Computed values

| crystal | space group | system | method | remark | result |
|---|---|---|---|---|---|
| ZnHgSe2 | R3m | ε_biax = +2% in the (0001) plane | Stillinger-Weber (force field) | - | energy relative to the unstrained cell 6.920 meV/atom; mean in-plane stress, positive in tension 2.158 GPa |
| PdIrMn6 | P-6m2 | +1.6% strain applied along the [0001] axis | PET-OMAD-S (machine-learned potential) | - | energy relative to the unstrained cell 3.609 meV/atom; uniaxial stress, positive in tension 6.385 GPa |
| Ge5C3 | Cm | +3% biaxial strain in the (001) plane | GGA-PBEsol | doubtful | energy relative to the unstrained cell 15.66 meV/atom |
| GaInSe2 | I222 | ε_biax = +3.6% in the (001) plane | GGA-PBEsol | - | energy relative to the unstrained cell 12.51 meV/atom; mean in-plane stress, positive in tension 2.260 GPa |
| MnCd2SeTe2 | Imm2 | -3% (001) biaxial strain, out-of-plane dimension fixed | MACE-MPA-0 (machine-learned potential) | - | energy relative to the unstrained cell 15.87 meV/atom; mean in-plane stress, positive in tension -2.732 GPa |
| MoWS2Se2 | Pm | ε_biax = +2% in the (001) plane | PET-OMAD-S+D3(BJ) (machine-learned potential) | - | energy relative to the unstrained cell 11.79 meV/atom; mean in-plane stress, positive in tension 5.194 GPa |
| wurtzite CdO | - | ε_biax = +2% in the (0001) plane | WC | - | energy relative to the unstrained cell 2.376 meV/atom; mean in-plane stress, positive in tension 0.773 GPa |
| Al3GaN4 | P-43m | ε_biax = -2% in the (001) plane | r2SCAN meta-GGA | - | energy relative to the unstrained cell 7.985 meV/atom; mean in-plane stress, positive in tension -6.425 GPa |
| GaInP2 | P3m1 | ε_biax = -2.4% in the (0001) plane | PET-MAD-S 1.6 (machine-learned potential) | - | energy relative to the unstrained cell 13.71 meV/atom; mean in-plane stress, positive in tension -4.133 GPa |
| ZrHfN2 | P4/nmm | ε_biax = +1% in the (001) plane | SevenNet-0 (machine-learned potential) | - | energy relative to the unstrained cell 3.335 meV/atom; mean in-plane stress, positive in tension 4.394 GPa |
| L10 FeNi | P4/mmm | ε_biax = -4.5% in the (001) plane | EAM (force field) | - | energy relative to the unstrained cell 32.51 meV/atom; mean in-plane stress, positive in tension -12.83 GPa |
| L12 Cu3Au | Pm-3m | under +2.25% shear between [110] and [001] | EAM (force field) | - | energy relative to the unstrained cell 1.605 meV/atom; shear stress 1.758 GPa |
| Zn3S2Se | Cc | -1.6% strain applied along the [100] axis | DFT-LDA | - | energy relative to the unstrained cell 1.710 meV/atom; uniaxial stress, positive in tension -1.558 GPa |
| GeSi2O6 | C2 | -0.5% biaxial strain in the (001) plane | rigid-ion Morse (force field) | - | energy relative to the unstrained cell 0.165 meV/atom; mean in-plane stress, positive in tension -0.384 GPa |
| GaScN2 | P4/mmm | under uniaxial strain of -2.4% in the [100] direction, other dimensions fixed | PET-OMAD-S (machine-learned potential) | - | energy relative to the unstrained cell 9.013 meV/atom; uniaxial stress, positive in tension -11.78 GPa |
| ZnCdSe2 | R3m | +4.5% (0001) biaxial strain, out-of-plane dimension fixed | GGA-PBEsol | - | energy relative to the unstrained cell 35.16 meV/atom; mean in-plane stress, positive in tension 4.702 GPa |
| Al2AsSb | R3m | ε_biax = -1% in the (11-20) plane | CHGNet 0.3.0 (machine-learned potential) | - | energy relative to the unstrained cell 0.587 meV/atom; mean in-plane stress, positive in tension -0.451 GPa |
| W2Se3S | - | freestanding sheet, in-plane strain: +2%, biaxial | Stillinger-Weber (force field) | - | energy relative to the unstrained cell 11.21 meV/atom; mean in-plane stress, positive in tension 2.825 N/m |
| MnSe | Pmc21 | -2% uniaxial strain along [100] | PET-OMat-S+D3(BJ) (machine-learned potential) | doubtful | energy relative to the unstrained cell 1.212 meV/atom; uniaxial stress, positive in tension -0.773 GPa |
| NiPdGe2 | Pmn2_1 | -3.6% (001) biaxial strain, out-of-plane dimension fixed | PET-OMat-S (machine-learned potential) | - | energy relative to the unstrained cell 39.05 meV/atom; mean in-plane stress, positive in tension -12.57 GPa |
| RuRh | R-3m | -1.5% biaxial strain in the (11-20) plane | PET-OMat-S (machine-learned potential) | - | energy relative to the unstrained cell 11.78 meV/atom; mean in-plane stress, positive in tension -9.294 GPa |
| AlBN2 | R3m | +0.5% strain applied along the [0001] axis | GGA-PBEsol | - | energy relative to the unstrained cell 0.380 meV/atom; uniaxial stress, positive in tension 3.178 GPa |
| MgSiN2 | R3m | ε_biax = +1.5% in the (0001) plane | PET-OMat-S+D3(BJ) (machine-learned potential) | - | energy relative to the unstrained cell 5.808 meV/atom; mean in-plane stress, positive in tension 5.585 GPa |
| Zn2Cd4S3Se3 | P3m1 | ε_biax = -0.75% in the (0001) plane | GGA-PBE | - | energy relative to the unstrained cell 1.012 meV/atom; mean in-plane stress, positive in tension -0.684 GPa |
| Co3La2 | Cmce | +0.8% strain applied along the [001] axis | PET-OMat-S (machine-learned potential) | - | energy relative to the unstrained cell 0.118 meV/atom; uniaxial stress, positive in tension 0.254 GPa |
| PrN | Fm-3m | ε_biax = +0.5% in the (001) plane | SevenNet-0 (machine-learned potential) | - | energy relative to the unstrained cell 0.657 meV/atom; mean in-plane stress, positive in tension 1.169 GPa |
| AlSb | - | -4.5% (001) biaxial strain, out-of-plane dimension fixed | SevenNet-l3i5+D3(BJ) (machine-learned potential) | - | energy relative to the unstrained cell 49.26 meV/atom; mean in-plane stress, positive in tension -6.703 GPa |
| SnSi3 | P-4m2 | under +5.4% shear between [100] and [001] | MS2 | - | energy relative to the unstrained cell 13.36 meV/atom; shear stress 3.396 GPa |
| ZnSiO3 | Imm2 | -1.2% strain applied along the [100] axis | rigid-ion Morse (force field) | - | energy relative to the unstrained cell 1.180 meV/atom; uniaxial stress, positive in tension -3.538 GPa |
| Sn2CdAu | P-3m1 | +3% (10-10) biaxial strain, out-of-plane dimension fixed | GGA-PBEsol | doubtful | energy relative to the unstrained cell 16.79 meV/atom |
| MnSiN2 | Pna2_1 | under +4.5% shear between [100] and [001] | MACE-MPA-0 (machine-learned potential) | - | energy relative to the unstrained cell 3.410 meV/atom; shear stress 2.220 GPa |
| Zr3HfO8 | I-42m | +2% strain applied along the [110] axis | PET-MAD-S 1.6 (machine-learned potential) | - | energy relative to the unstrained cell 3.600 meV/atom; uniaxial stress, positive in tension 4.962 GPa |